Calculated properties

| Formula | Space group | expt. | Functional | Result |
|---|---|---|---|---|
| Li2TlSbCl6 | R-3 | - | r²SCAN+rVV10 | electron effective mass for density of states calculations 1.8 m_0; N_c at room temperature 6.3e+19 per cm³; energy difference between the first and second conduction bands 0.13 eV; hole mass 0.83 m_0; density of states effective mass of holes 0.81 m_0; effective density of states in the valence band at room temperature 1.8e+19 per cm³ |
| cobalt iron protactinium oxide (Co2FePaO6) | No. 146 | - | r²SCAN+U shifted to the HSE06 gap | refractive index extrapolated to infinite wavelength 2.22; clamped-ion dielectric permittivity ε(∞) 4.93; n(589 nm) 2.32; birefringence Δn at long wavelengths 0.034; birefringence at 589 nm 0.036; reciprocal dispersive power 14 |
| LaZn3Ga3 | P21/m | - | DFT (r2SCAN) | shortest Zn–Ga distance 2.52 Å; shortest Ga–Ga bond length 2.55 Å; shortest Zn–Zn bond length 2.60 Å; shortest La–Ga distance 3.14 Å |
| Mg2Au9Zn intermetallic | No. 123 | - | DFT (r2SCAN) | unscreened plasma energy of the conduction electrons 7.87 eV; lowest of the three principal unscreened plasma energies 7.72 eV; plasmonic quality factor −ε_1/ε_2 at 633 nm 1.6; fraction of incident sunlight absorbed by an opaque specimen 22 %; T_vis of a 10 nm film 44 %; spectral width of the hyperbolic regime 0.00 eV |
| V2Mo intermetallic | No. 139 | - | DFT (r2SCAN) | ε_2 at 0.5 eV excluding the intraband (Drude) term 62; ε_2 at 0.75 eV excluding the intraband (Drude) term 58; ε_2 at 1 eV excluding the intraband (Drude) term 36; ε_2 at 1.25 eV excluding the intraband (Drude) term 29; ε_2 at 1.5 eV excluding the intraband (Drude) term 29; ε_2 at 2 eV excluding the intraband (Drude) term 28 |
| La5Tl3 | I4/mcm | - | DFT (r2SCAN) | La 5d PDOS at E_F (states/eV/La atom) 0.75; La 4f PDOS at E_F (states/eV/La atom) 0.076; Tl 6s PDOS at E_F (states/eV/Tl atom) 0.016; Tl 6p PDOS at E_F (states/eV/Tl atom) 0.43 |
| NiAs-type nickel antimonide | - | formation enthalpy = -0.343 eV/atom (NiAs type, 298 K) | DFT (r2SCAN) | ΔH_f -0.26 eV/atom |
| La8Te4SeS3 | R-3m | - | r²SCAN+rVV10 | unscreened plasma energy of the conduction electrons 2.19 eV; lowest of the three principal unscreened plasma energies 1.29 eV; lowest plasmon excitation energy 11.04 eV; plasmonic quality factor −ε_1/ε_2 at 633 nm 0.31; fraction of incident sunlight absorbed by an opaque specimen 51 %; T_vis of a 10 nm film 74 % |
| ScVFe4 intermetallic | No. 216 | - | r²SCAN+SOC | orbital moment per Sc atom (M ∥ a) -0.003 μB; orbital moment per V atom (M ∥ a) -0.038 μB; orbital moment per Fe atom (M ∥ a) 0.038 μB |
| ZnMn2O4 (zinc manganite) | No. 8 | ZnMn2O4 (hetaerolite, I41/amd): formation enthalpy = -1337 kJ/mol, or -1.9796 eV/atom (298.15 K) | r²SCAN+U | ΔH_f -1.92 eV/atom |
| Sn4TeSe4 | I4/m | - | r²SCAN+rVV10 | elastic tensor component C16 -11.5 GPa |
| cesium calcium uranium sulfide (Cs3Ca2US6) | No. 12 | - | r²SCAN+rVV10 | electron effective mass for density of states calculations 8.3 m_0; N_c at room temperature 6e+20 per cm³; spacing of the two lowest conduction bands in the spin channel of the CBM 0.00 eV; energy distance to the bottom of the conduction band of opposite spin 0.39 eV; density of states effective mass of holes 22 m_0; effective density of states in the valence band at room temperature 2.6e+21 per cm³ |
| barium aluminum silicide (Ba2Al3Si2) | No. 12 | - | DFT (r2SCAN) | ΔH_f -0.31 eV/atom |
| lanthanum copper nitride (La4Cu2N) | No. 139 | - | DFT (r2SCAN) | ε_2 at 3 eV excluding the intraband (Drude) term 8.3; ε_2 at 5 eV excluding the intraband (Drude) term 6.2 |
| strontium lanthanum copper germanide (SrLaCuGe3) | No. 69 | - | DFT (r2SCAN) | Ge 4s orbital occupancy per atom 1.4; barycentre of the filled part of the Ge 4s band referenced to the Fermi energy -8.97 eV; Ge 4p orbital occupancy per atom 3.1; barycentre of the filled part of the Ge 4p band referenced to the Fermi energy -2.94 eV |
| manganese chromium titanium oxide (MnCrTiO6) | No. 102 | - | r²SCAN+U | shortest Mn–O distance 1.89 Å; shortest Cr–O distance 1.90 Å; shortest Ti–O distance 1.92 Å |
| vanadium rhodium arsenide (V4Rh5As5) | No. 82 | - | DFT (r2SCAN) | m_h (∥ ab) 3.2 m_0; m_h* along c 1.1 m_0 |
| ThTa2O7 | C2/m | - | r²SCAN shifted to the HSE06 gap | direct absorption onset at α = 1 μm⁻¹ 4.91 eV; calculated absorption edge offset above E_g 0.64 eV; direct absorption onset at α = 10 μm⁻¹ 5.31 eV; α_dir(589 nm) 0.00 per μm; ideal solar conversion efficiency of a 0.5 micron thick PV cell without phonon-assisted absorption 0.0 % |
| Mg3GaSn2 | C2/c | - | DFT (r2SCAN) | Sn 5p orbital occupancy per atom 3.3; barycentre of the filled part of the Sn 5p band referenced to the Fermi energy -2.97 eV |
| HgPuH2Cl8 | P-1 | - | r²SCAN+rVV10 shifted to the HSE06 gap | calculated absorption edge offset above E_g 0.42 eV; direct absorption onset at α = 10 μm⁻¹ 4.60 eV; α_dir(589 nm) 0.00 per μm; ideal solar conversion efficiency of a 0.5 micron thick PV cell without phonon-assisted absorption 6.6 % |
| Sc6Ni7Al16 intermetallic | No. 225 | - | DFT (r2SCAN) | shortest Ni–Al distance 2.46 Å; shortest Sc–Al distance 2.87 Å |
| hexagonal caesium cadmium bromide | - | - | r²SCAN+rVV10 | avg. Bader charge (Cs) 0.87 e; avg. Bader charge (Cd) 1.07 e; avg. Bader charge (Br) -0.64 e |
| YRhAu2 | P4/mmm | - | DFT (r2SCAN) | lightness (L*) 80; CIELAB a* 5; b* -2; chroma (C*_ab) 6 |
| strontium aluminum sulfide (SrAl4S7) | No. 31 | - | hybrid DFT (HSE06) | calculated band gap E_g 4.41 eV |